Calculated properties

## Ra2BiI (R-3m, no. 166)
r2SCAN+rVV10 results
distance to the next valence band: 0.00 eV

## C3H10Br3NSn (P21)
r2SCAN+rVV10 results
distance to the next valence band: 0.38 eV

## Ac2H2SeS (P-3m1)
DFT (r2SCAN) results
distance to the next valence band: 0.09 eV

## Tl3TmBi2Te6 (C2/m, no. 12)
r2SCAN+rVV10 results
distance to the next valence band: 0.76 eV

## LaAc3Al4O12 (R-3m)
DFT (r2SCAN) results
distance to the next valence band: 0.00 eV

## Na3TlO2 (Pnma, no. 62)
DFT (r2SCAN) results
distance to the next valence band: 0.00 eV

## C5H5CuN4 (Pca21, no. 29)
r2SCAN+rVV10 results
distance to the next valence band: 0.00 eV

## SrAcNpN4 (I4mm, no. 107)
DFT (r2SCAN) results
distance to the next valence band: 0.00 eV